## methylated a-SiO2 representing SiOCH, with surface densities of 2.8 nm⁻² for Si-CH3 and 1.4 nm⁻² for OH, full inhibitor layer of HCOOH (bound by HCOOH + OH* → CHO2* + H2O), 1.45 nm² cell, 1.4 molecules per nm²
r²SCAN+rVV10 results
remark: this method missed its lab check on layers' densities and losses; another form might fill its gaps; one patch of a glass that a learned potential made; the full layer is unfavourable at 200 °C and 100 Pa; the slab may have a lower form
mean reaction energy per molecule: 0.29 eV
reaction energy of putting back the most weakly held molecule: 0.51 eV

## amorphous HfO2 surface with an OH density of 6.7 nm⁻², full inhibitor layer of pinacolborane (bound by HBpin + H* → BC6H12O2* + H2), 1.19 nm² cell, 3.3 molecules per nm²
rev-vdW-DF2//r²SCAN+rVV10 results
remark: r2SCAN+rVV10 missed its lab check on layers' densities and losses; one patch of a glass that a learned potential made; sensitive to the site; the full layer is bonded otherwise than a lone molecule
mean reaction energy per molecule: -1.34 eV
reaction energy of putting back the most weakly held molecule: -0.84 eV

## hydroxylated monoclinic ZrO2(-111) with 4.5 bridging OH nm⁻², full inhibitor layer of ethanol (bound by EtOH + OH* → C2H5O* + H2O), 1.33 nm² cell, 4.5 molecules per nm²
ωB97M-V//r²SCAN+rVV10 results
remark: r2SCAN+rVV10 missed its lab check on layers' densities and losses
mean reaction energy per molecule: -0.22 eV
reaction energy of putting back the most weakly held molecule: -0.23 eV

## amorphous WO3 with 4.1 OH per nm² (a model of tungsten's native oxide), full inhibitor layer of acetic acid (bound by AcOH + OH* → C2H3O2* + H2O), 1.46 nm² cell, 3.4 molecules per nm²
optB88-vdW//r²SCAN+rVV10 results
remark: r2SCAN+rVV10 missed its lab check on layers' densities and losses; another form might fill its gaps; one patch of a glass that a learned potential made
mean reaction energy per molecule: -0.01 eV
reaction energy of putting back the most weakly held molecule: 0.21 eV

## clean W(110), full inhibitor layer of thiophene (bound by thiophene → C4H4S*), 1.48 nm² cell, 2.7 molecules per nm²
r²SCAN+rVV10 results
remark: this method missed its lab check on layers' densities and losses
mean reaction energy per molecule: -4.30 eV
reaction energy of putting back the most weakly held molecule: -3.44 eV

## clean Cu(110), full inhibitor layer of butanethiol (bound by BuSH → C4H9S* + ½ H2), 1.08 nm² cell, 5.6 molecules per nm²
rev-vdW-DF2//r²SCAN+rVV10 results
remark: r2SCAN+rVV10 missed its lab check on layers' densities and losses
mean reaction energy per molecule: -1.57 eV
reaction energy of putting back the most weakly held molecule: -1.64 eV

## TiN(100) (clean surface), full inhibitor layer of (diethylamino)trimethylsilane (bound by SiMe3(NEt2) → SiC7H18N* + ½ H2), 1.78 nm² cell, 1.7 molecules per nm²
optB88-vdW//r²SCAN+rVV10 results
remark: r2SCAN+rVV10 missed its lab check on layers' densities and losses; this layer may not form
mean reaction energy per molecule: -0.73 eV
reaction energy of putting back the most weakly held molecule: -0.88 eV

## bare Pt(111), full inhibitor layer of aniline (bound by aniline → aniline*), 1.67 nm² cell, 1.8 molecules per nm²
r²SCAN+rVV10 results
remark: this method missed its lab check on layers' densities and losses
mean reaction energy per molecule: -2.40 eV
reaction energy of putting back the most weakly held molecule: -1.92 eV

## clean Ru(0001), full inhibitor layer of diethyl disulfide (bound by Et2S2 → 2 C2H5S*), 1.57 nm² cell, 2.5 molecules per nm²
optB88-vdW//r²SCAN+rVV10 results
remark: r2SCAN+rVV10 missed its lab check on layers' densities and losses
mean reaction energy per molecule: -4.36 eV
reaction energy of putting back the most weakly held molecule: -3.97 eV

## clean Mo(110), full inhibitor layer of octylphosphonic acid (bound by OctPO3H2 → PC8H18O3* + ½ H2), 1.54 nm² cell, 5.9 molecules per nm²
rev-vdW-DF2//r²SCAN+rVV10 results
remark: r2SCAN+rVV10 missed its lab check on layers' densities and losses
mean reaction energy per molecule: -2.83 eV
reaction energy of putting back the most weakly held molecule: -1.92 eV

## amorphous Al2O3 surface with an OH density of 7.2 nm⁻², full inhibitor layer of 2,2,6,6-tetramethyl-3,5-heptanedione (enol) (bound by Hthd + OH* → C11H19O2* + H2O), 1.11 nm² cell, 1.8 molecules per nm²
r²SCAN+rVV10 results
remark: this method missed its lab check on layers' densities and losses; one patch of a glass that a learned potential made; the slab has a lower form
mean reaction energy per molecule: -0.86 eV
reaction energy of putting back the most weakly held molecule: -0.84 eV

## Si(100)-(2×1), with one H on each dimer atom, full inhibitor layer of butylphosphonic acid (bound by BuPO3H2 + H* → PC4H10O3* + H2), 1.18 nm² cell, 5.1 molecules per nm²
optB88-vdW//r²SCAN+rVV10 results
remark: r2SCAN+rVV10 missed its lab check on layers' densities and losses; this layer may not form
mean reaction energy per molecule: -1.70 eV
reaction energy of putting back the most weakly held molecule: -1.25 eV